Computed values

SrSnO3 in Imma was studied in DFT (LDA), where its median optical transition energy equals 8.239 eV. Within DFT-r2SCAN, NiCdF6 in R-3 (remark: doubtful: two programs disagree under PBEsol) is found to have a median optical transition energy of 4.625 eV. In5Sb3S3 in Pmm2 was studied in DFT-HSE06, where its median optical transition energy equals 4.433 eV. Cu4Zn2SnGeSe8 in Amm2 was studied in AK13, where its median optical transition energy equals 3.631 eV. A neutral Ne interstitial defect in Na2TlNbO4 in I-42m (32-atom simulation cell) was studied in TM, where its median optical transition energy equals 6.867 eV. Within DFT-PBEsol, RhPSe in P213 is found to have a median optical transition energy of 3.081 eV. InGa2Al5N8 in C222 was studied in N12, where its median optical transition energy equals 7.789 eV. Within DFT-HSE06, ZnCd4SeS4 in P1 is found to have a median optical transition energy of 6.938 eV and an energy relative to the composition-weighted average of ZnCd4Se5 and ZnCd4S5 in their I-4 forms of 2.505 meV atom⁻¹.